When the initial uptake of tetrakis(dimethylamido)hafnium after the inhibitor trimethylamine (100 Pa; a full layer wherever it stays) on Ru(0001) (clean) vs. a-HfO₂ (6.7 OH nm⁻²) (precursor pressure of 10 Pa) is calculated with transition-state theory on optB88-vdW//r²SCAN+rVV10 (no better than guessing on published processes) (remark: r2SCAN+rVV10 missed its lab check on sticking probabilities; first steps on ideal surfaces, not a film's selectivity; one patch of a glass that a learned potential made; this approach missed its lab check on selectivity; uptake on Ru(0001) may be too high), the log10 of the uptake rate on Ru(0001) over that on HfO2 (150 °C) is -15.1, the log10 of the uptake rate on Ru(0001) over that on HfO2 (250 °C) is -14.2 and the log10 of the uptake rate on Ru(0001) over that on HfO2 (350 °C) is -13.6.